{"formula": "transition state for gas-phase ligand exchange between RhF6 and AlCl3 to give RhClF5 and AlCl2F", "case": "quartet path, step 1 of 2", "xc": "ωB97X-D3(BJ)", "net spin population on the first reactant fragment": 1.01}
{"formula": "the gas-phase protolysis Pt(CH2CHCH2)2 + CH3OH → Pt(CH2CHCH2)(CH3O) + CH3CHCH2", "xc": "transition-state theory with Eckart tunneling on PBE0-D3(BJ)//ωB97X-D3(BJ)", "remark": "the same calculation in ωB97M-V missed its lab check on rates", "log10 of the bimolecular rate constant in cm³/(molecule·s) at 100 °C (high-pressure limit)": -21.9, "log10 of the bimolecular rate constant in cm³/(molecule·s) at 200 °C (high-pressure limit)": -20.3, "log10 of the bimolecular rate constant in cm³/(molecule·s) at 300 °C (high-pressure limit)": -19.1, "log10 of the bimolecular rate constant in cm³/(molecule·s) at 400 °C (high-pressure limit)": -18.3}
{"formula": "one vanadium atom on a free-standing, defect-free graphene sheet", "xc": "RPBE on r2SCAN+rVV10 geometries", "remark": "not checked against measurements; assumes that the spin changes freely", "through-plane migration barrier across the sheet from the landing site [eV]": 6.07}
{"formula": "amorphous HfO2 with 6.7 OH groups/nm²", "case": "C atom (bonded to H and 2 C; one of 4 alike) of intact adsorbed MgCp2, adsorbed at a surface density of 0.84 × 10¹⁴ per cm²", "xc": "r2SCAN ΔSCF on r2SCAN+rVV10 geometries", "remark": "not checked against measurements; one small patch, and a learned potential made the glass; partly dissociated, with a bond stretched by over 18%", "shift in carbon 1s binding energy from that of carbon bonded to H, 2 C and Mg in gaseous bis(cyclopentadienyl)magnesium [eV]": -2.22, "initial-state part of the C 1s shift (relative to C bonded to H, 2 C and Mg in gaseous MgCp2) [eV]": -1.15, "final-state (screening) part of the C 1s shift (relative to C bonded to H, 2 C and Mg in gaseous MgCp2) [eV]": -1.07}
{"formula": "the reaction SiCl2F2* → SiCl2F* + F* on Si-terminated NiSi2(111)", "xc": "harmonic transition-state theory on rev-vdW-DF2", "remark": "this method missed its lab check on barriers; DFT didn't follow the whole path", "log10 of the rate constant of the forward reaction in s⁻¹ at 200 °C": 2.3, "log10 of the rate constant of the forward reaction in s⁻¹ at 300 °C": 4.0, "log10 of the rate constant of the forward reaction in s⁻¹ at 400 °C": 5.2, "log10 of the reverse rate coefficient in s⁻¹ per surface site at 300 °C, for unit coverages of the reacting species": -2.1, "log10 of the reactive uptake coefficient per gas-surface collision at T = 300 °C": -9.6}
{"formula": "alpha-quartz SiO2", "sg": "P3221, trigonal", "case": "F_i–Mg_Si complex, charge -2, spin 1/2, about C1 symmetry, nucleus: O with 1 Si at 1.67 Å and 1 Mg at 2.19 Å, part of the defect and with the most spin", "xc": "r2SCAN on HSE06 geometries", "remark": "in a test radical the isotropic part was over 25% off the all-electron value", "¹⁷O A_iso [MHz]": -95.6, "¹⁷O anisotropic HFCC A_aniso (A∥ = A_iso + 2A_aniso) [MHz]": -129}
{"formula": "clean platinum (111) surface", "case": "reaction Hf(NMe2)4 → C8H23HfN4* + H* (by C-H scission; Hf(NMe2)4 = tetrakis(dimethylamido)hafnium) at a full inhibitor layer of butanethiol (bound by BuSH → C4H9S* + ½ H2; 5.4 per nm²), 1.67 nm² slab cell, gas phase at 10 Pa", "xc": "transition-state theory on rev-vdW-DF2//r2SCAN+rVV10", "remark": "not checked against measurements; a higher saddle may lie on the way; a product has no bond to the surface, and might desorb; a surface atom is drawn up, over an unknown barrier; an unconfirmed saddle; with estimated vibrations", "base-10 logarithm of the reverse rate coefficient in s⁻¹ at 250 °C": 5.9}
{"formula": "bixbyite In2O3", "case": "Ni_i", "xc": "DD-RSH-CAM", "remark": "a lower state may be missing; less sure for a partly filled d or f shell; a charge may not be stable; the carriers may be the host's own; the host's gap may be too wide; this method missed its lab check", "(3+/2+) thermodynamic transition level above the valence band edge [eV]": 0.06, "(3+/2+) thermodynamic transition level below the conduction band edge [eV]": 3.62}
{"formula": "interstitial Mo in organosilicate glass (SiCOH) with CH2 making up a quarter of the inter-silicon bridges", "case": "EF = E_CBM − Eg/2", "xc": "DFT (r2SCAN)", "remark": "not checked against measurements; the glass is a bond-switching model; no lower charge was tried", "lowest-energy charge state [e]": 1}
{"formula": "gas-phase reaction Mo2O4Cl4 → 2 MoO2Cl2", "xc": "r2SCAN-D4//PBE0-D3(BJ)", "remark": "not checked against measurements", "ΔH_diss(298 K) [kJ/mol]": 25.0}
{"formula": "an isolated pair of neutral Cl and As atoms", "case": "lowest electronic state found, head-on collision, by centre-of-mass energy", "xc": "scalar-relativistic MP2", "remark": "not checked against measurements", "r_min at 1000 eV [Å]": 0.517}
{"formula": "a-Si3N4 surface bearing 4.3 NH2 groups and 4.3 NH groups per nm²", "case": "reaction toluidine → C7H8N* + H* (by N-H scission, opening one of the surface's Si-N bonds; toluidine = p-toluidine), 1.16 nm² surface unit cell", "xc": "HSE06-D3(BJ)//r2SCAN+rVV10", "remark": "r2SCAN+rVV10 missed its lab check on barriers; its edge-sharing tetrahedra may be unusually reactive; one patch of a glass that a learned potential made; the slab has a lower form", "activation barrier from the adsorbed state [eV]": 1.58, "transition-state energy relative to the separated reactants [eV]": 0.57}
{"formula": "the reaction Si2Cl6* → SiCl2SiCl3* + Cl* on Si-terminated CoSi2(111)", "xc": "optB88-vdW//rev-vdW-DF2", "remark": "the same calculation in rev-vdW-DF2 missed its lab check", "activation energy from the adsorbed reactant [eV]": 0.93, "transition-state energy relative to the gas-phase reactant [eV]": 0.28}
{"formula": "gas-phase reaction Ni(iPr-fmd)2 → Ni(iPr-fmd) + iPr-fmd", "case": "iPr-fmd: N,N'-diisopropylformamidinato", "xc": "r2SCAN-D4//PBE0-D3(BJ)", "remark": "not checked against measurements; a ground state's spin is unsure", "DH_298 (bond dissociation enthalpy) [kJ/mol]": 354.9}
{"formula": "amorphous indium gallium zinc oxide with an atomic ratio of In:Ga:Zn = 2:1:1", "case": "O atom (bonded to 2 In and 1 Ga at 1.85 to 2.18 Å), defect-free quenched configuration #5", "xc": "HSE06 on r2SCAN geometries", "remark": "such values missed their lab check; a learned potential made the glass", "¹⁷O NMR quadrupolar coupling parameter C_Q [MHz]": 3.84}
{"formula": "an isolated pair of neutral Tc and Pd atoms", "case": "lowest electronic state found, relative to the separate atoms", "xc": "scalar-relativistic CCSD(T)", "remark": "not checked against measurements", "pair potential V(r) at r = 0.9 Å [eV]": 324.2, "pair potential V(r) at r = 1 Å [eV]": 195.4, "pair potential V(r) at r = 1.1 Å [eV]": 119.4, "pair potential V(r) at r = 1.2 Å [eV]": 73.21, "pair potential V(r) at r = 1.3 Å [eV]": 44.83, "pair potential V(r) at r = 1.4 Å [eV]": 27.36}
{"formula": "cubic Ir", "sg": "Fm-3m, cubic", "xc": "PBEsol on rescaled r2SCAN geometries", "remark": "not checked against measurements", "bulk Sharvin conductance per unit area in the [1-10] direction at 300 K [×10¹⁵ S/m²]": 2.04}
{"formula": "dangling-bond center Ga2Al≡As• near the interface between Al2O3 and an As-terminated GaAs(001) substrate", "case": "1.0 Å into the GaAs from interface 2, the lower As-terminated (001) face of GaAs against Al2O3, total charge 0, reaction: As-H → bare As + H in a nearby bond", "xc": "RPBE + transition-state theory with a kT/h prefactor", "remark": "one path at one site in one model; the bonds that change differ from those named; the products have a lower arrangement; not checked against measurements", "log10 of the ZPE-corrected reverse rate constant in s⁻¹ at 125 °C": 9.6, "log10 of the ZPE-corrected reverse rate constant in s⁻¹ at 400 °C": 11.2}
{"formula": "the aqueous cleavage of the Si-O bond of Si(OH)3-OGa(OH)2(H2O) (a cluster model of a silicate of Ga) by water", "case": "3 further explicit waters, in pure water, associative path", "xc": "PBE0-D3(BJ)/SMD//B3LYP-D4", "remark": "this method missed its lab check; includes the metal's uptake of water; the metal may hold too few waters; forms with a further bridge, which can be much lower, were left out", "free energy of the product complex with respect to the isolated reactants at 25 °C [kJ/mol]": -4.7}
{"formula": "rhombohedral ZnInGaO4 (zinc indium gallium oxide)", "sg": "R3m, rhombohedral", "case": "Co_Ga, BTE-RTA, 300 K, ordered host, q = 0, spin moment 2 μB per defect, n_def = 1 × 10²⁰ cm⁻³", "xc": "PBEsol (partly with r2SCAN force constants) + T-matrix and Boltzmann transport", "remark": "the same calculation in r2SCAN missed its lab check; leaves out scattering by the defect's spin or reorientation; the real, disordered material conducts heat much less well", "ν at 50% cumulative κL [THz]": 1.7, "phonon mean free path (MFP) at which cumulative κ reaches 50% of the total [nm]": 170}
{"formula": "electron ionization of gaseous AsH(SiH3) with neutral loss of AsH to leave SiH3⁺ and 2 free electrons", "xc": "ωB97M-V//ωB97X-D3(BJ)", "remark": "not checked against measurements", "thermodynamic threshold (T = 0 K) [eV]": 10.59}
{"formula": "clean RuAl(110) slab", "case": "C atom (in CH3Si; bonded to 3 H and Si) of reacted SiMeCl3 (split into CH3Si (on Al and Ru) and 3 × Cl (on Al and Ru)), adsorbed at a surface density of 1.00 × 10¹⁴ per cm²", "xc": "PBEsol ΔSCF on r2SCAN+rVV10 geometries", "remark": "its lab check passed, but had no case like this; other products may be lower", "binding energy of the C 1s photoemission line (zero at the Fermi level, calibrated using one measured line) [eV]": 284.36}
{"formula": "bare rutile SnO2(110)", "case": "reaction Sn* + Hacac(g) → Sn(acac)* + H* (on O) at a top Sn atom (originally bonded to 5 O), 1.29 nm² cell", "xc": "r2SCAN+rVV10", "remark": "not checked against measurements; sensitive to the slab's thickness", "energy of reaction for ligand uptake [eV]": -3.22}
{"formula": "H/Si(001)-(2×1)", "case": "band of the scissor of GeH2 bonded to two Si (2 modes per cell) at the reacting site before the step H* + H* → H2(g) (with one atom from each of two neighbouring top atoms that aren't dimerised (GeH-H and GeH-H); each site atom also has an outer H), 2.4 nm² supercell", "xc": "rev-vdW-DF2", "intensity-weighted mean harmonic frequency [cm^-1]": 814}
{"formula": "amorphous indium gallium zinc oxide with an atomic ratio of In:Ga:Zn = 2:1:2", "case": "O atom (neighbours Zn at 1.88 Å (which has 3 O), Zn at 1.94 Å (4 O), In at 2.03 Å (6 O); 3.02 Å from the defect) at an O vacancy (charge 0; the missing O was bonded to 1 In and 3 Zn; nearest metals Zn at 1.5 Å, Zn at 1.6 Å, In at 2.0 Å, Zn at 3.1 Å and Ga at 3.6 Å), 1 eV smearing, energy calibration from the experimental ZnO peak position", "xc": "r2SCAN with a full core hole", "remark": "such values missed their lab check; a learned potential made the glass", "O K-edge absorption onset at a cross section of 0.25 Mb [eV]": 531.55, "normalized first moment of the O K-edge XAS spectrum over 528–548 eV [eV]": 538.55, "O K-edge XAS peak position (1st of 3 peaks) [eV]": 533.8, "O K-edge XAS peak position (peak 2 of 3) [eV]": 537.4, "oxygen K-edge NEXAFS peak position (3rd peak out of 3) [eV]": 546.3}
{"formula": "ZrO2:(Sc,F) in the polar Pca2₁ phase, 12.5% cation-site Sc and 6.25% anion-site F", "case": "fully relaxed, single Zr28Sc4O60F4 SQS", "xc": "DFT (r2SCAN)", "remark": "not checked against measurements", "bulk modulus K (VRH) [GPa]": 198, "G_VRH [GPa]": 101}
{"formula": "electron ionization of gaseous SnH3(NH2) with neutral loss of SnH3 to leave NH2⁺ and 2 free electrons", "xc": "PBE0-D3(BJ)//ωB97X-D3(BJ)", "remark": "not checked against measurements", "thermodynamic threshold (T = 0 K) [eV]": 14.11}
{"formula": "gas-phase dissociative electron attachment e⁻ + SiH3Me → SiH3⁻ + CH3", "xc": "ωB97M-V//ωB97X-D3(BJ)", "remark": "not checked against measurements", "thermodynamic threshold (T = 0 K) [eV]": 2.37}
{"formula": "gaseous SbI", "case": "name: antimony monoiodide", "xc": "ωB97X-D3(BJ)", "Sb–I interatomic distance [Å]": 2.638}
{"formula": "Al2O3 layer on the 4H-SiC(0001) surface", "case": "O atom (bonded to 4 Al at 1.89 to 2.02 Å; 2.8 Å into the amorphous Al2O3 from the interface at the Si face (0001) of 4H-SiC) in a stack", "xc": "r2SCAN ΔSCF on HSE06 geometries", "remark": "atoms' shifts narrowly missed their lab check; one small model of the interface", "O 1s core-level shift with respect to the mean binding energy in the a-Al2O3 interior [eV]": -0.18}
{"formula": "clean ruthenium (0001) surface", "case": "(1-ethyl-1,4-cyclohexadiene)(ethylbenzene)ruthenium adsorbed on a full inhibitor layer of trimethoxy(propyl)silane (bound by Si(nPr)(OMe)3 → SiC6H15O3* + ½ H2; 1.9 per nm²), less one molecule per cell,, 1.57 nm² surface unit cell", "xc": "optB88-vdW//r2SCAN+rVV10", "remark": "not checked against measurements", "energy change on adsorption of the intact molecule (negative if bound) [eV]": -1.54}
{"formula": "amorphous indium gallium zinc oxide with an atomic ratio of In:Ga:Zn = 4:2:3", "case": "Ga atom (bonded to 5 O; 3.50 Å from the defect) at an O vacancy holding one H (charge +1; as H on metal; the missing O was bonded to 3 In; nearest metals In at 2.0 Å, In at 2.2 Å, In at 2.2 Å, Ga at 3.0 Å and Zn at 3.1 Å)", "xc": "DFT (r2SCAN)", "remark": "such values missed their lab check; a learned potential made the glass", "⁷¹Ga quadrupole coupling C_Q (eQV_zz/h) [MHz]": 12.7, "electric-field-gradient (EFG) asymmetry η": 0.42}